Ag3Au13 [Amm2, no. 38]
functional: r2SCAN meta-GGA
heat of formation: -0.04 eV/atom

WCo2Rh [Ama2]
functional: r2SCAN meta-GGA
magnetization M: 0.00 Bohr magnetons per atom

Cu2PtF6 [C2/c]
functional: r²SCAN+U+rVV10
volume per atom: 12.3 Å^3/atom

NdZn3 [Pnma]
functional: r2SCAN meta-GGA
reflectance at 450 nm: 55 %
reflectance at 550 nm: 54 %
reflectance at 633 nm: 56 %
reflectance at 650 nm: 56 %

O12Te4V [P1, no. 1]
functional: r2SCAN meta-GGA
stiffness coefficient c11: 127 GPa
stiffness coefficient c12: 50.5 GPa
stiffness coefficient c13: 18.9 GPa
stiffness coefficient c22: 113 GPa
stiffness coefficient c23: 11.0 GPa
stiffness coefficient c33: 139 GPa

CuNNi4 [C2/c, no. 15]
functional: r2SCAN meta-GGA
bare Drude plasma energy: 2.88 eV
lowest of the three principal unscreened plasma energies: 2.44 eV
plasmonic quality factor −ε1/ε2 at 633 nm: 0.21
solar-weighted absorptance of an optically thick sample: 40 %
VLT (10 nm film): 26 %
width of the photon-energy range with hyperbolic dispersion: 0.00 eV

NiO6RuSb [P-31c, no. 163]
functional: r²SCAN+U
modulus of the Ni atomic spin moment with SO coupling: 1.72 Bohr magnetons
modulus of the Ru atomic spin moment with SO coupling: 1.48 Bohr magnetons

Ca2Ga3MgRh4 [P-4m2, no. 115]
functional: r2SCAN meta-GGA
small-sphere absorption in water over the 400–700 nm range: 20 μm²/μm³
small-sphere absorption in water over the 700–1350 nm range: 5.3 μm²/μm³

Au12Ca [I4/mmm, no. 139]
functional: r2SCAN meta-GGA
G-modulus: 19.5 GPa
modulus of elasticity: 55.6 GPa
Poisson ratio: 0.42
mass density: 16 g cm⁻³
B: 120 GPa
AU: 1.2

In4S9Sb2 [P-3c1, no. 165]
functional: r2SCAN meta-GGA
electric field gradient Vzz at Sb: 0.57 ×10²¹ V/m²
electric field gradient asymmetry η at the antimony nucleus: 0.00
absolute value of eQV_zz/h at the antimony nucleus: 7.43 MHz
highest-frequency Sb NQR line: 2.23 MHz

AgAlSc3 [Cmcm, no. 63]
functional: r2SCAN meta-GGA
fractional change in magnetic moment per fractional change in volume: -0.42
B: 75.3 GPa

B4LuTa [Immm, no. 71]
functional: r2SCAN meta-GGA
imaginary part of the dielectric constant due to interband transitions at 3 eV: 13
imaginary part of the dielectric constant due to interband transitions at 5 eV: 9.1

SSe3SnZr [Pmn2_1, no. 31]
functional: r²SCAN+rVV10 shifted to the HSE06 gap
computed absorption onset relative to the band gap: 0.62 eV
lowest photon energy with direct absorption coefficient α_dir ≥ 10 μm⁻¹: 1.70 eV
direct-transition absorption coefficient α(589 nm): 17 per μm
η_max of an ideal 0.5 μm thick solar cell (direct transitions only): 9.7 %

Al3NbZn3 [R-3m, no. 166]
functional: r2SCAN meta-GGA
reflectance at 450 nm: 45 %
reflectance at 550 nm: 41 %
reflectance at 633 nm: 40 %
reflectance at 650 nm: 39 %

CuGd2RbS4 [Cmcm, no. 63]
functional: r²SCAN shifted to the HSE06 gap
computed absorption onset relative to the band gap: 0.93 eV
lowest photon energy with direct absorption coefficient α_dir ≥ 10 μm⁻¹: 3.31 eV
direct-transition absorption coefficient α(589 nm): 0.057 per μm
η_max of an ideal 0.5 μm thick solar cell (direct transitions only): 11.1 %

Al5Mg5Sr2 [Pmmm, no. 47]
functional: r2SCAN meta-GGA
average QTAIM atomic volume of Sr: 21.7 Å³
average QTAIM atomic volume of Mg: 9.7 Å³
average QTAIM atomic volume of Al: 37.9 Å³